DFT results

ZrCl3 adsorbed on Al-terminated D023-ZrAl3(110) by rev-vdW-DF2 (remark: this method missed its lab check on binding energies) -> Gibbs free energy change on adsorption (harmonic) at 200 °C and 10 Pa -1.56 eV, Gibbs free energy change on adsorption (harmonic) at 300 °C and 10 Pa -1.29 eV, Gibbs free energy change on adsorption (harmonic) at 400 °C and 10 Pa -1.01 eV
(CH3)2NNH2* on Pt(111) by RPBE//rev-vdW-DF2 (remark: the same calculation in rev-vdW-DF2 missed its lab check on binding energies) -> Gibbs free energy change on adsorption (harmonic) at 200 °C and 10 Pa 0.71 eV, Gibbs free energy change on adsorption (harmonic) at 300 °C and 10 Pa 0.98 eV, Gibbs free energy change on adsorption (harmonic) at 400 °C and 10 Pa 1.24 eV
Al(CH2CHCH2)(CH3CH(CH2)CH3)2(ads) on Al-terminated NiAl(100) by r²SCAN+rVV10//rev-vdW-DF2 (remark: the same calculation in rev-vdW-DF2 missed its lab check on binding energies) -> Gibbs free energy change on adsorption (harmonic) at 200 °C and 10 Pa -1.81 eV, Gibbs free energy change on adsorption (harmonic) at 300 °C and 10 Pa -1.49 eV, Gibbs free energy change on adsorption (harmonic) at 400 °C and 10 Pa -1.17 eV
CH3I on Al/Cu-terminated η2-CuAl(001) (axis setting b < c < a) by r²SCAN+rVV10//rev-vdW-DF2 (remark: the same calculation in rev-vdW-DF2 missed its lab check on binding energies) -> Gibbs free energy change on adsorption (harmonic) at 200 °C and 10 Pa 0.46 eV, Gibbs free energy change on adsorption (harmonic) at 300 °C and 10 Pa 0.68 eV, Gibbs free energy change on adsorption (harmonic) at 400 °C and 10 Pa 0.89 eV
MeCpH on Ir(100), MeCpH: 1-methylcyclopentadiene by optB88-vdW//rev-vdW-DF2 (remark: the same calculation in rev-vdW-DF2 missed its lab check on binding energies) -> Gibbs free energy change on adsorption (harmonic) at 200 °C and 10 Pa -1.49 eV, Gibbs free energy change on adsorption (harmonic) at 300 °C and 10 Pa -1.18 eV, Gibbs free energy change on adsorption (harmonic) at 400 °C and 10 Pa -0.88 eV